First-principles data

* Be₃ZnSe₃Te (Pm, No. 6): WC (remark: doubtful: it includes the strain energy of another functional's geometry) formation energy from the elements -0.61 eV/atom